Computed values

formula, case, functional, remark, result
the gas-phase dissociation NH2I → NHI + H, -, r2SCAN-D4//ωB97X-D3(BJ), not checked against measurements, bond dissociation energy at 0 K 3.78 eV
4H-SiC, "K hopping between interstitial positions, path: the lowest for long-range travel within one plane, charge +1", r2SCAN, depends on the cell's size; not checked against measurements, migration barrier at a hydrostatic volume change of -1.5% 1.794 eV; migration barrier at a hydrostatic volume change of +1.5% 1.772 eV; migration barrier at +2% biaxial strain in the (001) plane 2.023 eV; migration barrier at -1% strain under uniaxial stress along [100] in the most favourable orientation 1.738 eV; migration barrier at +1% strain under uniaxial stress along [100] in the most favourable orientation 1.821 eV
gaseous FeH2(CO)2⁻, "doublet, anion of: dicarbonyldihydridoiron", r2SCAN-D4//ωB97X-D3(BJ), -, electronic energy of the quartet relative to the doublet 0.83 eV
H⁺ release from [Ir(NH3)(H2O)5]³⁺ to form [Ir(NH3)(OH)(H2O)4]²⁺ in aqueous solution, -, PBE0-D3(BJ)/SMD//B3LYP-D4 with no outer waters and a literature proton hydration energy, the same calculation in ωB97M-V/SMD missed its lab check; the method's mean absolute error on like measurements is 4.1 log units, pKa at 25 °C -0.9